With RPBE//rev-vdW-DF2, we obtain for SiH3CH3 adsorbed on (100)-oriented CoSi with Co/Si termination after predeposition of 13.7 Si atoms/nm² (slab cell with a surface area of 1.17 nm²) (remark: the same calculation in rev-vdW-DF2 missed its lab check on clean surfaces; it may split as it lands; it binds differently on the clean surface) an E_ads − E_ads(clean surface), positive if weaker of 0.71 eV.
Calculations on NO on Mo(110) with 1.7 preadsorbed C6H6 per nm² (slab cell with a surface area of 1.75 nm²) with optB88-vdW//rev-vdW-DF2 (remark: the same calculation in rev-vdW-DF2 missed its lab check on clean surfaces; the clean surface's cell may differ in width) yield an E_ads − E_ads(clean surface), positive if weaker of -0.14 eV.
With optB88-vdW//rev-vdW-DF2, we obtain for (CH3)3CNH2 on Ru(0001) precovered with 1.3 ethylbenzene molecules per nm² (1.59 nm² cell, PhEt: ethylbenzene) (remark: the same calculation in rev-vdW-DF2 missed its lab check on clean surfaces; the clean surface's cell may differ in width) an E_ads − E_ads(clean surface), positive if weaker of 0.20 eV.
With optB88-vdW//rev-vdW-DF2, we obtain for SiH3SiHSiH3/Si-terminated CoSi2(111) with an Cl precoverage of 9.0 nm⁻² (slab cell with a surface area of 1.12 nm²) (remark: the same calculation in rev-vdW-DF2 missed its lab check on clean surfaces; the layer rearranges into a higher form than its reference, and a lower one may exist; a bond is so stretched that an adsorbate may be little more than its pieces; an adsorbed state may be short-lived; may include a further rebuilding of the surface; the clean surface was searched harder than the layer) an E_ads − E_ads(clean surface), positive if weaker of 2.36 eV.
Calculations on HCHO on EtCp-precovered Rh(111) (1.9 EtCp/nm²) (slab cell with a surface area of 1.57 nm²) with r²SCAN+rVV10//rev-vdW-DF2 (remark: the same calculation in rev-vdW-DF2 missed its lab check on clean surfaces; the slab's lower magnetic state isn't used; the clean surface's cell may differ in width) yield an E_ads − E_ads(clean surface), positive if weaker of 0.13 eV.
With RPBE//rev-vdW-DF2, we obtain for SiH3N(CH3)2/Si-terminated TaSi2(10-12) with an I precoverage of 6.5 nm⁻² (slab cell with a surface area of 1.53 nm²) (remark: the same calculation in rev-vdW-DF2 missed its lab check on clean surfaces; the surface itself rearranges; an adsorbed state may be short-lived; it may split as it lands; the search may have missed a lower arrangement of the layer; it binds differently on the clean surface) an E_ads − E_ads(clean surface), positive if weaker of 0.71 eV.
With optB88-vdW//rev-vdW-DF2, we obtain for AlH3(N(CH3)3) adsorbed on Ir(111) precovered with 2.5 Me-amd per nm² (1.61 nm² cell, Me-amd: N,N'-dimethylacetamidinate) (remark: the same calculation in rev-vdW-DF2 missed its lab check on clean surfaces; it may split as it lands; the clean surface's cell may differ in width) an E_ads − E_ads(clean surface), positive if weaker of 0.94 eV.
Calculations on Si2Cl6 adsorbed on Si-terminated tetragonal MoSi2(112) precovered with 1.8 C6H6 per nm² (1.65 nm² cell) with optB88-vdW//rev-vdW-DF2 (remark: the same calculation in rev-vdW-DF2 missed its lab check on clean surfaces; the clean surface's cell may differ in width) yield an E_ads − E_ads(clean surface), positive if weaker of -0.24 eV.